Calculated properties

[r2SCAN+rVV10] SnSb3As [No. 9]: average atomic basin volume of tin from Bader analysis = 26.8 Å3, average atomic basin volume of antimony from Bader analysis = 33.0 Å3, average atomic basin volume of arsenic from Bader analysis = 28.9 Å3